Within r2SCAN, HfTiTc2 (space group Fm-3m) is found to have an enthalpy of formation of -0.49 eV atom⁻¹.